DFT results

| crystal | system | method | remark | result |
|---|---|---|---|---|
| Zn2SnO4 (P4122) with Si on 12.5% of the Sn sites (1.5×10²¹ cm⁻³) | periodic array of neutral dopants, at the undoped r2SCAN lattice, no spin-orbit coupling | TASK on r²SCAN geometries | not checked against measurements | electron–dopant coupling strength (RMS matrix element × cell volume, Δk = 0.81 Å⁻¹, 1.69 eV from the CB edge) 50 eV Å³ |
| GaN (P63mc) with F on 1.39% of the N sites (6.1×10²⁰ cm⁻³) | periodic array of neutral dopants, at the undoped r2SCAN lattice, site symmetry m, no spin-orbit coupling | LAK on r²SCAN geometries | not checked against measurements; another form is close in energy, and other methods may prefer it | electron–dopant coupling strength (RMS matrix element × cell volume, Δk = 0.40 Å⁻¹, 0.65 eV from the CB edge) 180 eV Å³ |
| AlSb (F-43m) with a substitutional oxygen concentration of 1.1×10²¹ cm⁻³ (6.25% of the antimony sublattice) | periodic array of neutral dopants, undoped r2SCAN+rVV10 lattice, site symmetry 3m, no SOC | LAK on r²SCAN geometries | not checked against measurements | electron–dopant coupling strength (RMS matrix element × cell volume, Δk = 1.02 Å⁻¹, 0.02 eV from the CB edge) 100 eV Å³ |
| GaSb (F-43m) with Ge on 6.25% of the Ga sites (1.1×10²¹ cm⁻³) | periodic array of neutral dopants, at the undoped r2SCAN+rVV10 lattice, no spin-orbit coupling | TASK on r²SCAN geometries | not checked against measurements | electron–dopant coupling strength (RMS matrix element × cell volume, Δk = 1.03 Å⁻¹, 0.17 eV from the CB edge) 110 eV Å³ |
| α-Ga2O3 (R-3c) with Al on 6.25% of the Ga sites (2.6×10²¹ cm⁻³) | periodic array of neutral dopants, at the undoped r2SCAN lattice, no spin-orbit coupling | r2SCAN meta-GGA | not checked against measurements | electron–dopant coupling strength (RMS matrix element × cell volume, Δk = 0.86 Å⁻¹, 1.91 eV from the CB edge) 26 eV Å³ |
| orthorhombic Pmc2₁ MgZnO2 with In at 2.6×10²¹ cm⁻³ on 12.5% of Zn sites | ordered alloy, periodically repeated neutral dopants, lattice constants fixed at the undoped r2SCAN values, no SOC | r2SCAN meta-GGA | not checked against measurements | electron–dopant coupling strength (RMS matrix element × cell volume, Δk = 0.96 Å⁻¹, 1.88 eV from the CB edge) 120 eV Å³ |
| Sc-substituted InAs (F-43m, 3.12% Sc occupancy on the In site, 5.6×10²⁰ cm⁻³) | periodic dopant array, charge state q = 0, cell fixed to the undoped r2SCAN+rVV10 lattice, no SOC | LAK on r²SCAN geometries | not checked against measurements | electron–dopant coupling strength (RMS matrix element × cell volume, Δk = 0.90 Å⁻¹, 1.27 eV from the CB edge) 110 eV Å³ |
| Br-substituted CdTe (F-43m, 1.56% Br occupancy on the Te site, 2.3×10²⁰ cm⁻³) | periodic dopant array, charge state q = 0, cell fixed to the undoped r2SCAN+rVV10 lattice, no SOC | r2SCAN meta-GGA | not checked against measurements | electron–dopant coupling strength (RMS matrix element × cell volume, Δk = 0.42 Å⁻¹, 0.82 eV from the CB edge) 180 eV Å³ |
| Ce-substituted α-Ga2O3 (R-3c) ([Ce] = 1.3×10²¹ cm⁻³, 3.12% of Ga sites) | neutral dopants arranged periodically, fixed undoped r2SCAN cell, without spin-orbit interaction | r2SCAN meta-GGA | not checked against measurements; dopant states pin the Fermi level, so the carrier count is an estimate | electron–dopant coupling strength (RMS matrix element × cell volume, Δk = 0.70 Å⁻¹, 1.31 eV from the CB edge) 49 eV Å³ |
| heavily N-doped Si3Ge (P-4m2) with 1.04% substitution on the Si sublattice (3.8×10²⁰ cm⁻³) | ordered alloy, periodic charge-neutral dopants, site bordering 4 Si, lattice of the undoped alloy from r2SCAN, site point group m, no spin-orbit coupling | LAK on r²SCAN geometries | not checked against measurements; another form is close in energy, and other methods may prefer it | electron–dopant coupling strength (RMS matrix element × cell volume, Δk = 0.57 Å⁻¹, 0.21 eV from the CB edge) 130 eV Å³ |
| Zn2SnO4 (P4122) doped to 1.5×10²¹ cm⁻³ with In on the Zn sublattice (6.25% of sites) | periodic supercell, dopant charge state q = 0, site next to 6 O, undoped r2SCAN cell parameters, site point group 2, SOC not included | r2SCAN meta-GGA | not checked against measurements; another form is close in energy, and other methods may prefer it | electron–dopant coupling strength (RMS matrix element × cell volume, Δk = 0.81 Å⁻¹, 1.69 eV from the CB edge) 35 eV Å³ |
| GaN (P63mc) with Y on 2.78% of the Ga sites (1.2×10²¹ cm⁻³) | periodic array of neutral dopants, at the undoped r2SCAN lattice, no spin-orbit coupling | TASK on r²SCAN geometries | not checked against measurements | electron–dopant coupling strength (RMS matrix element × cell volume, Δk = 0.61 Å⁻¹, 1.21 eV from the CB edge) 30 eV Å³ |
| BP (F-43m) with Ge on 6.25% of the B sites (2.7×10²¹ cm⁻³) | periodic array of neutral dopants, at the undoped r2SCAN lattice, no spin-orbit coupling | LAK on r²SCAN geometries | not checked against measurements | electron–dopant coupling strength (RMS matrix element × cell volume, Δk = 1.39 Å⁻¹, 0.10 eV from the CB edge) 83 eV Å³ |
| orthorhombic MgZnO2 (Pmc2₁) doped with Mo at 3.12% of the Mg sites, i.e. 6.6×10²⁰ Mo per cm³ | ordered alloy, periodic array of neutral dopants, at the undoped r2SCAN lattice, site symmetry 1, no spin-orbit coupling | TASK on r²SCAN geometries | not checked against measurements; another form is close in energy, and other methods may prefer it; dopant states pin the Fermi level, so the carrier count is an estimate | electron–dopant coupling strength (RMS matrix element × cell volume, Δk = 0.56 Å⁻¹, 0.78 eV from the CB edge) 60 eV Å³ |
| O-substituted 4H-SiC (P63mc, 2.78% of Si atoms replaced, dopant density 1.3×10²¹ cm⁻³) | neutral charge state, periodic dopant images, hexagonal site coordinated by 4 C, cell held at the pristine r2SCAN lattice, point symmetry m (Cs), SOC neglected | r2SCAN meta-GGA | not checked against measurements; another form is close in energy, and other methods may prefer it | electron–dopant coupling strength (RMS matrix element × cell volume, Δk = 0.79 Å⁻¹, 0.40 eV from the CB edge) 57 eV Å³ |
| Mn-substituted SiGe (F-43m, 3.12% Mn occupancy on the Si site, 7.3×10²⁰ cm⁻³) | ordered alloy, periodically repeated neutral dopants, lattice constants fixed at the undoped r2SCAN values, no SOC | HSE06 on r²SCAN geometries | not checked against measurements | electron–dopant coupling strength (RMS matrix element × cell volume, Δk = 0.57 Å⁻¹, 0.04 eV from the CB edge) 28 eV Å³ |
| selenium-doped cubic BN (space group F-43m), 3.12% N-site substitution, 2.7×10²¹ cm⁻³ | neutral dopants arranged periodically, fixed undoped r2SCAN cell, without spin-orbit interaction | TASK on r²SCAN geometries | not checked against measurements | electron–dopant coupling strength (RMS matrix element × cell volume, Δk = 1.74 Å⁻¹, 0.00 eV from the CB edge) 57 eV Å³ |
| ZnSe (F-43m) with a substitutional chlorine concentration of 1.4×10²¹ cm⁻³ (6.25% of the selenium sublattice) | neutral dopants arranged periodically, fixed undoped r2SCAN cell, without spin-orbit interaction | r2SCAN meta-GGA | not checked against measurements | electron–dopant coupling strength (RMS matrix element × cell volume, Δk = 1.11 Å⁻¹, 1.25 eV from the CB edge) 46 eV Å³ |
| R3m-structured InGaZnO4 with 4.9×10²⁰ H atoms per cubic centimeter in place of 1% of its O atoms | Ga and Zn in separate layers, periodic neutral dopants, site beside 1 Ga and 3 Zn, undoped r2SCAN lattice, no SOC | TASK on r²SCAN geometries | not checked against measurements | electron–dopant coupling strength (RMS matrix element × cell volume, Δk = 0.50 Å⁻¹, 0.80 eV from the CB edge) 110 eV Å³ |
| orthorhombic MgZnO2 (Pmc2₁) doped with Mo at 3.12% of the Zn sites, i.e. 6.6×10²⁰ Mo per cm³ | ordered alloy, periodic array of neutral dopants, at the undoped r2SCAN lattice, site symmetry 1, no spin-orbit coupling | r2SCAN meta-GGA | not checked against measurements; another form is close in energy, and other methods may prefer it | electron–dopant coupling strength (RMS matrix element × cell volume, Δk = 0.56 Å⁻¹, 0.78 eV from the CB edge) 66 eV Å³ |
| wurtzite CdS (P6₃mc) in which 2.78% of the Cd sites hold In, a dopant density of 5.5×10²⁰ cm⁻³ | periodic dopant array, charge state q = 0, cell fixed to the undoped r2SCAN+rVV10 lattice, no SOC | LAK on r²SCAN geometries | not checked against measurements | electron–dopant coupling strength (RMS matrix element × cell volume, Δk = 0.47 Å⁻¹, 0.85 eV from the CB edge) 190 eV Å³ |
| anatase TiO2 (I41/amd) with Si at 3.12% of the Ti positions and a dopant density of 9.1 × 10²⁰ /cm³ | neutral dopants arranged periodically, fixed undoped r2SCAN cell, without spin-orbit interaction | TASK on r²SCAN geometries | not checked against measurements | electron–dopant coupling strength (RMS matrix element × cell volume, Δk = 0.66 Å⁻¹, 0.12 eV from the CB edge) 41 eV Å³ |
| Si3Ge (P-4m2) with Sb on 1.04% of the Si sites (3.8×10²⁰ cm⁻³) | ordered alloy, periodic array of neutral dopants, site beside 2 Si and 2 Ge, at the undoped r2SCAN lattice, site symmetry mm2, no spin-orbit coupling | r2SCAN meta-GGA | not checked against measurements; another form is close in energy, and other methods may prefer it | electron–dopant coupling strength (RMS matrix element × cell volume, Δk = 0.57 Å⁻¹, 0.21 eV from the CB edge) 4 eV Å³ |
| cubic SrTiO3 (Pm-3m) with Ge on 6.25% of the Ti sites (1.0×10²¹ cm⁻³) | periodic array of neutral dopants, at the undoped r2SCAN lattice, no spin-orbit coupling | HSE06 on r²SCAN geometries | not checked against measurements | electron–dopant coupling strength (RMS matrix element × cell volume, Δk = 0.80 Å⁻¹, 0.09 eV from the CB edge) 85 eV Å³ |